First-principles data

According to r2SCAN, Ba2TiMnSb4 [I-4m2] (remark: doubtful) has a net magnetic moment of 0.38 μB per atom.

According to revPBE, ordered Si0.5Ge0.5 [R-3m, rhombohedral] ((0001)-plane biaxial strain: +2%, cell clamped out of plane) has a computed smallest direct gap of 0.194 eV.

According to rev-vdW-DF2, AlBN2 [Amm2, orthorhombic] (remark: doubtful) has a lattice constant a of 5.602 Å.

At the PBEsol level, ordered Ta0.5Nb0.5O2 [P21/c, monoclinic] shows a volume of 11.7 Å³ per atom.

At the PBE+D3(BJ) level, InVP2Cl2 [Amm2] shows a lattice constant a of 4.421 Å, a lattice constant b of 3.418 Å, a lattice constant c of 18.73 Å, a density of 3.505 g/cm³, a mean distance to the nearest neighbour of 2.406 Å and a shortest distance from P to its first shell of neighbours of 2.260 Å.

According to PBE+D3, the cesium mercury cadmium telluride Cs4HgCdTe2 [R-3m, rhombohedral] (remark: doubtful: it includes the strain energy of another functional's geometry) has a formation energy of -0.71 eV per atom.

According to PBEsol, the yttrium scandium aluminum oxide YScAl2O6 [Imm2, orthorhombic] (remark: without LO-TO splitting) has a highest zone-center phonon frequency of 759 cm⁻¹.

At the revTPSS level, InLaSeTe [R3m, rhombohedral] shows a computed band gap of 0.49 eV.